First-principles data

Compound, Symmetry, Method, Result
BaNiSn2, Cmmm, r2SCAN meta-GGA, "electrons per atom (filled shells, Sn 5p) 3.2; band centre from the Fermi level (filled shells, Sn 5p) -2.37 eV"
GdAg2CrO4, P-3m1, r²SCAN+U, "electrons per atom (filled shells, Ag 4d) 9.7; band centre from the valence band top (filled shells, Ag 4d) -2.98 eV; electrons per atom (filled shells, Gd 5d) 1.3; band centre from the valence band top (filled shells, Gd 5d) -3.36 eV; electrons per atom (filled shells, Gd 4f) 7.1; band centre from the valence band top (filled shells, Gd 4f) -2.52 eV"
Y6NSe3S2, C2/m, r2SCAN meta-GGA, "electrons per atom (filled shells, S 3p) 4.6; band centre from the Fermi level (filled shells, S 3p) -5.67 eV"
TaVB2, Amm2, r2SCAN meta-GGA, "electrons per atom (filled shells, Ta 5d) 4.0; band centre from the Fermi level (filled shells, Ta 5d) -3.50 eV; electrons per atom (filled shells, V 3d) 3.9; band centre from the Fermi level (filled shells, V 3d) -2.43 eV; electrons per atom (filled shells, B 2p) 2.6; band centre from the Fermi level (filled shells, B 2p) -4.75 eV"
K2AgGaF6, Fm-3m, r2SCAN meta-GGA, "electrons per atom (filled shells, K 3p) 6.0; band centre from the valence band top (filled shells, K 3p) -12.56 eV; electrons per atom (filled shells, Ag 4d) 9.9; band centre from the valence band top (filled shells, Ag 4d) -0.88 eV; electrons per atom (filled shells, Ga 4s) 0.4; band centre from the valence band top (filled shells, Ga 4s) -7.45 eV"
ordered Sn0.875Ge0.125O2, Immm, r2SCAN meta-GGA, "electrons per atom (filled shells, Ge 4p) 1.0; band centre from the valence band top (filled shells, Ge 4p) -4.46 eV; electrons per atom (filled shells, O 2p) 5.0; band centre from the valence band top (filled shells, O 2p) -2.59 eV"
MnP2O7, P2_1/c, r²SCAN+U, "electrons per atom (filled shells, Mn 3d) 4.7; band centre from the valence band top (filled shells, Mn 3d) -4.24 eV; electrons per atom (filled shells, P 3p) 1.1; band centre from the valence band top (filled shells, P 3p) -5.39 eV; electrons per atom (filled shells, O 2p) 5.0; band centre from the valence band top (filled shells, O 2p) -3.02 eV"
PbTcO4Br, C2/m, r²SCAN+rVV10, "electrons per atom (filled shells, Pb 6s) 1.9; band centre from the valence band top (filled shells, Pb 6s) -5.68 eV; electrons per atom (filled shells, Pb 6p) 0.9; band centre from the valence band top (filled shells, Pb 6p) -3.02 eV; electrons per atom (filled shells, Tc 4d) 4.2; band centre from the valence band top (filled shells, Tc 4d) -5.63 eV"
Ba2Ho(BO3)2Cl, P2_1/m, r2SCAN meta-GGA, "electrons per atom (filled shells, Ba 5p) 5.9; band centre from the valence band top (filled shells, Ba 5p) -10.80 eV; electrons per atom (filled shells, Ho 5d) 1.2; band centre from the valence band top (filled shells, Ho 5d) -3.30 eV; electrons per atom (filled shells, B 2p) 1.1; band centre from the valence band top (filled shells, B 2p) -4.05 eV"
LaIrAl3, I4mm, r2SCAN meta-GGA, "electrons per atom (filled shells, Al 3p) 2.1; band centre from the Fermi level (filled shells, Al 3p) -3.01 eV"
TiNb4Te8, P6_3/mmc, r²SCAN+rVV10, "electrons per atom (filled shells, Te 5p) 4.2; band centre from the Fermi level (filled shells, Te 5p) -3.26 eV"
Sr2CaNi7B2, R-3m, r2SCAN meta-GGA, "electrons per atom (filled shells, Ni 3d) 8.9; band centre from the Fermi level (filled shells, Ni 3d) -1.93 eV; electrons per atom (filled shells, B 2p) 2.9; band centre from the Fermi level (filled shells, B 2p) -4.25 eV"
Mg2Zn3Ga, Cm, r2SCAN meta-GGA, "electrons per atom (filled shells, Zn 3d) 10; band centre from the Fermi level (filled shells, Zn 3d) -7.78 eV; electrons per atom (filled shells, Ga 4s) 1.7; band centre from the Fermi level (filled shells, Ga 4s) -6.77 eV; electrons per atom (filled shells, Ga 4p) 3.7; band centre from the Fermi level (filled shells, Ga 4p) -3.18 eV"
Nb14VGa, P4/mmm, r2SCAN meta-GGA, "electrons per atom (filled shells, Ga 4p) 2.3; band centre from the Fermi level (filled shells, Ga 4p) -2.71 eV"
NiAuSn6, R-3, r2SCAN meta-GGA, "electrons per atom (filled shells, Sn 5p) 2.4; band centre from the Fermi level (filled shells, Sn 5p) -3.17 eV"
Na2UPuTe4, P2/m, r²SCAN+rVV10, "electrons per atom (filled shells, Te 5s) 1.7; band centre from the Fermi level (filled shells, Te 5s) -11.16 eV; electrons per atom (filled shells, Te 5p) 4.6; band centre from the Fermi level (filled shells, Te 5p) -2.76 eV"
Ti6Ir5Ga, C2/m, r2SCAN meta-GGA, "electrons per atom (filled shells, Ga 4p) 2.7; band centre from the Fermi level (filled shells, Ga 4p) -3.37 eV"
ordered Mg0.5Cd0.5NpO4, Cmmm, r²SCAN+U, "electrons per atom (filled shells, Cd 4d) 9.9; band centre from the valence band top (filled shells, Cd 4d) -6.39 eV; electrons per atom (filled shells, Np 6d) 1.6; band centre from the valence band top (filled shells, Np 6d) -3.41 eV; electrons per atom (filled shells, Np 5f) 3.6; band centre from the valence band top (filled shells, Np 5f) -1.54 eV"
LaAu4Al8Si, I4/mmm, r2SCAN meta-GGA, "electrons per atom (filled shells, Al 3p) 2.2; band centre from the Fermi level (filled shells, Al 3p) -3.91 eV; electrons per atom (filled shells, Si 3p) 3.0; band centre from the Fermi level (filled shells, Si 3p) -3.44 eV"
GaSn4Se6, Cc, r²SCAN+rVV10, "electrons per atom (filled shells, Se 4p) 4.5; band centre from the Fermi level (filled shells, Se 4p) -3.23 eV"
Ti3Nb2Sn, Cmmm, r2SCAN meta-GGA, "electrons per atom (filled shells, Ti 3d) 2.8; band centre from the Fermi level (filled shells, Ti 3d) -1.23 eV; electrons per atom (filled shells, Nb 4d) 4.5; band centre from the Fermi level (filled shells, Nb 4d) -1.36 eV; electrons per atom (filled shells, Sn 5s) 1.3; band centre from the Fermi level (filled shells, Sn 5s) -8.05 eV"
AgScSeS, Cm, r2SCAN meta-GGA, "electrons per atom (filled shells, Ag 4d) 9.8; band centre from the valence band top (filled shells, Ag 4d) -3.55 eV; electrons per atom (filled shells, Sc 3d) 1.6; electrons per atom (filled shells, Se 4p) 4.8; band centre from the valence band top (filled shells, Se 4p) -2.80 eV; electrons per atom (filled shells, S 3p) 4.9"
Ag3CrCl2F6, C2/m, r²SCAN+U, "electrons per atom (filled shells, F 2p) 5.6; band centre from the Fermi level (filled shells, F 2p) -3.84 eV"
CsNaNbF6, P-31c, r2SCAN meta-GGA, "electrons per atom (filled shells, Cs 5p) 6.0; band centre from the valence band top (filled shells, Cs 5p) -9.15 eV; electrons per atom (filled shells, Nb 4d) 2.5; band centre from the valence band top (filled shells, Nb 4d) -5.71 eV; electrons per atom (filled shells, F 2p) 5.6; band centre from the valence band top (filled shells, F 2p) -6.51 eV"
FrTlS4, P1, r²SCAN+rVV10, "electrons per atom (filled shells, Tl 6s) 1.9; band centre from the valence band top (filled shells, Tl 6s) -4.62 eV; electrons per atom (filled shells, Tl 6p) 1.0; electrons per atom (filled shells, S 3p) 4.4; band centre from the valence band top (filled shells, S 3p) -3.18 eV"
Ba2CuGa4Ge3, P-4m2, r2SCAN meta-GGA, "electrons per atom (filled shells, Ba 5p) 5.9; band centre from the Fermi level (filled shells, Ba 5p) -13.87 eV; electrons per atom (filled shells, Cu 3d) 9.8; band centre from the Fermi level (filled shells, Cu 3d) -2.91 eV; electrons per atom (filled shells, Ga 4s) 1.3; band centre from the Fermi level (filled shells, Ga 4s) -6.35 eV"
TlAcTiS4, P2_1/m, r²SCAN+rVV10, "electrons per atom (filled shells, Ti 3d) 2.7; electrons per atom (filled shells, S 3p) 4.6; band centre from the valence band top (filled shells, S 3p) -1.56 eV"
RbAgAl2Br8, P-3, r²SCAN+rVV10, "electrons per atom (filled shells, Rb 4p) 6.0; band centre from the valence band top (filled shells, Rb 4p) -9.87 eV; electrons per atom (filled shells, Ag 4d) 9.9; band centre from the valence band top (filled shells, Ag 4d) -1.81 eV; electrons per atom (filled shells, Al 3p) 1.6; electrons per atom (filled shells, Br 4p) 5.4"
HoMo3B7, Pnma, r2SCAN meta-GGA, "electrons per atom (filled shells, Ho 5d) 2.1; band centre from the Fermi level (filled shells, Ho 5d) -3.75 eV; electrons per atom (filled shells, Mo 4d) 5.1; band centre from the Fermi level (filled shells, Mo 4d) -3.83 eV; electrons per atom (filled shells, B 2p) 2.4; band centre from the Fermi level (filled shells, B 2p) -5.51 eV"
La2Mg3Ga2, C2/m, r2SCAN meta-GGA, "electrons per atom (filled shells, La 5d) 2.4; band centre from the Fermi level (filled shells, La 5d) -1.47 eV; electrons per atom (filled shells, La 4f) 0.1; band centre from the Fermi level (filled shells, La 4f) -1.03 eV; electrons per atom (filled shells, Ga 4s) 1.3; band centre from the Fermi level (filled shells, Ga 4s) -6.11 eV"
La2Au4Al3Sn, P-4m2, r2SCAN meta-GGA, "electrons per atom (filled shells, La 5d) 2.2; band centre from the Fermi level (filled shells, La 5d) -2.34 eV; electrons per atom (filled shells, La 4f) 0.2; band centre from the Fermi level (filled shells, La 4f) -1.94 eV; electrons per atom (filled shells, Au 5d) 9.6; band centre from the Fermi level (filled shells, Au 5d) -5.34 eV"
K3Ac3SnS8, R-3m, r²SCAN+rVV10, "electrons per atom (filled shells, K 3p) 6.0; band centre from the valence band top (filled shells, K 3p) -12.30 eV; electrons per atom (filled shells, Ac 6d) 1.7; electrons per atom (filled shells, Ac 5f) 0.5; band centre from the valence band top (filled shells, Ac 5f) -1.93 eV; electrons per atom (filled shells, Sn 5s) 1.2"